First-principles data

Ag4Co [Ibam], +1.5% uniaxial strain along [100] | DFT-HSE06 | calculated band gap 0.00 eV